Calculations on α-GeTe in R3m with revPBE, Reuss's bound, as under hydrostatic pressure yield a compression modulus of 22 GPa. When it is measured, the bulk modulus is 49.9 GPa.
With PBE, we obtain for LaAuSb2 in P4/nmm a compression modulus of 65 GPa.